Calculated properties

r2SCAN gives the Va_{Zn} defect in cubic ZnSe (total spin moment of 0 μB in the 0 charge state and 1 μB in the -1 charge state, with a metastable structure in the -1 charge state) (remark: the spin is unsure; one charge would lose its carrier to a band) a total mass-weighted distortion ΔQ (0/-1) of 12.49 amu^½ Å and a maximum ionic displacement between the 0 and -1 charge states of 0.71 Å.
HSE06 gives the Zn_{In} defect in bixbyite In2O3 (space group Ia-3) (In site with 6 O ligands, mean bond length 2.19 Å, net spin moment 2 μB when the charge is +1 and 1 μB when it is 0) (remark: the same atoms are lower as another defect) a total mass-weighted distortion ΔQ (+1/0) of 3.14 amu^½ Å and a maximum ionic displacement between the +1 and 0 charge states of 0.27 Å.
DD-r2SCAN gives a H_{i}-C_{O} pair in ZrHfO4 (space group Pc) (2Hf+2Zr-coordinated O site (mean 2.19 Å), net spin polarization 1 μB in the 0 charge state and 0 μB in the -1 charge state, 0 state taken in its metastable configuration) (remark: one charge is never the lowest (negative U)) a total mass-weighted distortion ΔQ (0/-1) of 2.71 amu^½ Å and a maximum ionic displacement between the 0 and -1 charge states of 0.21 Å.
r2SCAN gives the Cu_{Si} defect in zinc-blende SiC (net magnetization 2 μB (q = +1), 3 μB (q = 0)) (remark: the spin is unsure) a total mass-weighted distortion ΔQ (+1/0) of 0.43 amu^½ Å and a maximum ionic displacement between the +1 and 0 charge states of 0.03 Å.
r2SCAN gives a B_{Si}-Au_{Si} pair in Si-I (net magnetization 2 μB (q = 0), 3 μB (q = -1)) (remark: the spin is unsure; the pair isn't bound at some charges) a total mass-weighted distortion ΔQ (0/-1) of 1.08 amu^½ Å and a maximum ionic displacement between the 0 and -1 charge states of 0.06 Å.
HISS predicts that a Va_{Ga}-As_{Ga} pair in zinc-blende GaAs (space group F-43m) (net magnetization 1 μB (q = 0), 0 μB (q = -1)) has a total mass-weighted distortion ΔQ (0/-1) of 3.78 amu^½ Å and a maximum ionic displacement between the 0 and -1 charge states of 0.30 Å.
HISS predicts that B on Ga's site next to Be on Ga's site in wurtzite GaN (space group P63mc) (net spin 1 μB at charge 0 and 0 μB at charge -1) (remark: the pair isn't bound at some charges) has a total mass-weighted distortion ΔQ (0/-1) of 2.68 amu^½ Å and a maximum ionic displacement between the 0 and -1 charge states of 0.46 Å.
HISS gives B on Si's site next to a vacancy of Si in zinc-blende SiGe (space group F-43m) (an ordered alloy, net spin 0 μB at charge +1 and 1 μB at charge 0) (remark: the same atoms are lower as another defect) a total mass-weighted distortion ΔQ (+1/0) of 3.76 amu^½ Å and a maximum ionic displacement between the +1 and 0 charge states of 0.26 Å.
HISS gives the C_{O} defect in MgO (space group Fm-3m) (net magnetization 2 μB (q = 0), 1 μB (q = -1)) a total mass-weighted distortion ΔQ (0/-1) of 1.41 amu^½ Å and a maximum ionic displacement between the 0 and -1 charge states of 0.10 Å.
DD-r2SCAN gives a H_{i}-S_{C} pair in C (space group Fd-3m) (net magnetization 0 μB (q = +1), 1 μB (q = 0)) a total mass-weighted distortion ΔQ (+1/0) of 1.00 amu^½ Å and a maximum ionic displacement between the +1 and 0 charge states of 0.12 Å.
DD-r2SCAN predicts that the Al_{Sc} defect in cubic Sc2O3 (space group Ia-3) (6-coordinate Sc site, mean Sc–O bond length 2.12 Å, spin-only moments 1 μB (charge +1) and 0 μB (charge 0), charge 0 in a higher-lying local minimum) has a total mass-weighted distortion ΔQ (+1/0) of 2.82 amu^½ Å and a maximum ionic displacement between the +1 and 0 charge states of 0.41 Å.
HISS gives N on O's site in HfSiO4 (space group I41/amd) (net spin 1 μB at charge 0 and 0 μB at charge -1) a total mass-weighted distortion ΔQ (0/-1) of 2.70 amu^½ Å and a maximum ionic displacement between the 0 and -1 charge states of 0.14 Å.
DD-r2SCAN predicts that the As_{O} defect in wurtzite ZnO (space group P6_3mc) (net magnetization 1 μB (q = +4), 0 μB (q = +3)) (remark: it has rearranged away from the named sites; one charge is never the lowest (negative U); the same atoms are lower as another defect; an unsure charge correction) has a total mass-weighted distortion ΔQ (+4/+3) of 3.65 amu^½ Å and a maximum ionic displacement between the +4 and +3 charge states of 0.24 Å.
r2SCAN gives substitutional vanadium on the titanium site in anatase TiO2 (net magnetization 1 μB (q = +2), 0 μB (q = +1)) (remark: the same atoms are lower as another defect; one charge would lose its carrier to a band) a total mass-weighted distortion ΔQ (+2/+1) of 2.05 amu^½ Å and a maximum ionic displacement between the +2 and +1 charge states of 0.15 Å.
DD-r2SCAN gives La on Ca's site in CaF2 (space group Fm-3m) (net spin 0 μB at charge -1 and 1 μB at charge -2) a total mass-weighted distortion ΔQ (-1/-2) of 1.59 amu^½ Å and a maximum ionic displacement between the -1 and -2 charge states of 0.09 Å.
HSE06 gives interstitial H near the interface of Al2SiO5 on GaN(0001) (2.4 Å into the GaN from interface 2, the N face, (000-1), of GaN against Al2SiO5, bonded to 1 Ga + 1 N at charge +1, bonded to 2 Ga at charge -1) (remark: one site in one model; one charge is only metastable; this method missed its lab check; includes rebonding) a mass-weighted distortion ΔQ (+1/-1) of 7.8 amu^½ Å.
DD-r2SCAN predicts that a Hf_{Si}-Ge_{Si} pair in β-Si3N4 (space group P6_3/m) (total spin moment of 1 μB in the -1 charge state and 0 μB in the -2 charge state, with a metastable structure in the -1 charge state) (remark: it has rearranged away from the named sites; one charge is never the lowest (negative U)) has a total mass-weighted distortion ΔQ (-1/-2) of 15.89 amu^½ Å and a maximum ionic displacement between the -1 and -2 charge states of 1.10 Å.
DD-r2SCAN gives a Va_{Ga}-S_{O} pair in beta-Ga2O3 (mean bond lengths 1.84 Å to the 4 O neighbours of the Ga site and 1.91 Å to the 3 Ga neighbours of the O site, net magnetization 1 μB at charge -2 and 0 μB at charge -3) (remark: one charge is never the lowest (negative U)) a total mass-weighted distortion ΔQ (-2/-3) of 2.41 amu^½ Å and a maximum ionic displacement between the -2 and -3 charge states of 0.20 Å.
HSE06 gives interstitial B near the interface of amorphous SiO2 on amorphous InGaZnO4 (0.6 Å into the amorphous SiO2 from interface 2, bonded to 3 O at charge +3, bonded to 3 O at charge +1) (remark: one site in one model; one charge is only metastable; includes a wider rearrangement of the stack; the defect moves or rebonds away from this site; not converged with the cell's size; an unsure charge correction; this method missed its lab check; includes rebonding) a mass-weighted distortion ΔQ (+3/+2) of 30.3 amu^½ Å.
HISS gives the Pd_{Sn} defect in rutile SnO2 (space group P4_2/mnm) (net magnetization 1 μB (q = +1), 0 μB (q = 0)) a total mass-weighted distortion ΔQ (+1/0) of 2.89 amu^½ Å and a maximum ionic displacement between the +1 and 0 charge states of 0.15 Å.
HISS predicts that the Va_{Y} defect in C-type Y2O3 (Y site with 6 O ligands, mean bond length 2.28 Å, net spin moment 1 μB when the charge is -2 and 0 μB when it is -3) (remark: one charge is never the lowest (negative U)) has a total mass-weighted distortion ΔQ (-2/-3) of 2.77 amu^½ Å and a maximum ionic displacement between the -2 and -3 charge states of 0.17 Å.
DD-r2SCAN predicts that the Co_{Ge} defect in rutile GeO2 (net magnetization 1 μB (q = 0), 0 μB (q = -1)) (remark: a lower electronic state was found) has a total mass-weighted distortion ΔQ (0/-1) of 0.88 amu^½ Å and a maximum ionic displacement between the 0 and -1 charge states of 0.05 Å.
HSE06 gives substitutional Ga on an Hf site near the amorphous HfO2/amorphous InGa3Zn2O8 interface (site in the amorphous HfO2 film, 5.8 Å off interface 2, CN = 7 (O)) (remark: one site in one model; a metastable level; the glass itself may hold the carrier; includes a wider rearrangement of the stack; this method missed its lab check; includes rebonding) a mass-weighted distortion ΔQ (0/-1) of 9.5 amu^½ Å.
HSE06 gives a Ge vacancy near the interface of SiO2 on Si0.75Ge0.25(110) strained to Si (2.8 Å into the Si0.75Ge0.25 from interface 1, at a site bonded to 4 Si) (remark: one site in one model; the defect moves or rebonds away from this site; its rebonding leaves an atom further out short of a bond; not converged with the cell's size; this method missed its lab check; includes rebonding) a mass-weighted distortion ΔQ (-1/-3) of 15.4 amu^½ Å.
HSE06 gives substitutional C at the Si site near the interface between SiO2 and the polar faces of 4H-SiC (5.2 Å into amorphous SiO2 from interface 2 (C face, (000-1), of 4H-SiC), site bonded to 4 O) (remark: one site in one model; one charge is only metastable; not converged with the cell's size; this method missed its lab check; includes rebonding) a mass-weighted distortion ΔQ (0/-2) of 16.2 amu^½ Å.
DD-r2SCAN predicts that Se on N's site in wurtzite AlN (space group P63mc) (net spin 0 μB at charge +1 and 1 μB at charge 0) has a total mass-weighted distortion ΔQ (+1/0) of 2.03 amu^½ Å and a maximum ionic displacement between the +1 and 0 charge states of 0.20 Å.
HISS predicts that Mg on Si's site next to P on Si's site in alpha-quartz SiO2 (space group P3221) (net spin 0 μB at charge +1 and 1 μB at charge 0, in a metastable form at charge 0) (remark: it has rearranged away from the named sites) has a total mass-weighted distortion ΔQ (+1/0) of 12.38 amu^½ Å and a maximum ionic displacement between the +1 and 0 charge states of 1.29 Å.
HSE06 gives near-interfacial F_i defect in an a-HfO2/a-InGaZn4O7 stack (within amorphous HfO2, 4.6 Å off interface 1, attached to 2 Hf in charge state q = +1, to 3 Hf in charge state q = -1) (remark: one site in one model; a metastable level; includes a wider rearrangement of the stack; involves a charge at which the stack's own anions bond to each other; its depth differs with its charge; this method missed its lab check; includes rebonding) a mass-weighted distortion ΔQ (+1/0) of 27.1 amu^½ Å.
r2SCAN predicts that the Fe_{i} defect in alpha-Al2O3 (space group R-3c) (net magnetization 2 μB (q = +4), 1 μB (q = +3)) (remark: an unsure charge correction; one charge would lose its carrier to a band) has a total mass-weighted distortion ΔQ (+4/+3) of 0.92 amu^½ Å and a maximum ionic displacement between the +4 and +3 charge states of 0.06 Å.
HSE06 predicts that an As vacancy near the interface of pseudomorphic Al0.25Ga0.75As on GaAs(001) (5.0 Å into the Al0.25Ga0.75As from interface 1, at a site bonded to 1 Al + 3 Ga) (remark: one site in one model; includes a wider rearrangement of the stack; this method missed its lab check; includes rebonding) has a mass-weighted distortion ΔQ (+1/-1) of 37.4 amu^½ Å.
r2SCAN gives the C_{i} defect in monoclinic ZrO2 (total spin moment of 1 μB in the -3 charge state and 0 μB in the -4 charge state, with a metastable structure in the -4 charge state) (remark: one charge is never the lowest (negative U); the same atoms are lower as another defect) a total mass-weighted distortion ΔQ (-3/-4) of 5.06 amu^½ Å and a maximum ionic displacement between the -3 and -4 charge states of 0.39 Å.
HSE06 predicts that near-interfacial O_i defect in an a-HfO2/a-Al2O3 stack (in amorphous HfO2, 1.8 Å away from interface 1, relaxed coordination 2 × Al + 1 × O in charge state +2 and 4 × Al in charge state -2) (remark: one site in one model; the defect moves or rebonds away from this site; not converged with the cell's size; its depth differs with its charge; this method missed its lab check; includes rebonding) has a mass-weighted distortion ΔQ (0/-2) of 21.4 amu^½ Å.